Computed values

Within r2SCAN+rVV10, C11H12CuMoN2O9P2 (P-1) is found to have a per-atom electron population of the occupied Mo(4d) states of 3.4, a normalized first moment of the occupied Mo 4d projected density of states about the VBM of -4.85 eV, a per-atom electron population of the occupied C(2p) states of 2.9, a normalized first moment of the occupied C 2p projected density of states about the VBM of -5.20 eV, a per-atom electron population of the occupied P(3p) states of 1.2 and a normalized first moment of the occupied P 3p projected density of states about the VBM of -5.63 eV.

Within r2SCAN shifted to the HSE06 gap, BaHf2O5 (C2/m) is found to have a direct absorption onset at α = 1 μm⁻¹ of 5.80 eV, a computed absorption onset relative to the band gap of 0.69 eV, a direct absorption onset at α = 10 μm⁻¹ of 6.49 eV, an absorption coefficient at 589 nm from direct transitions of 0.00 per μm and a photovoltaic efficiency limit of a 0.5 μm film from direct optical transitions of 0.0 %.